First-principles data

We ran MACE-MPA-0 (machine-learned potential) on Ru2AlB2 (space group Cmmm, #65) (remark: doubtful: it relaxed to a cell whose proportions differ from the given one's by over 8%) and found that its formation enthalpy is -0.37 eV/atom.
We ran WC on Ba3ZnAs2O (space group P4/mmm, #123) (remark: doubtful: it includes the strain energy of another functional's geometry) and found that its formation enthalpy is -1.20 eV/atom.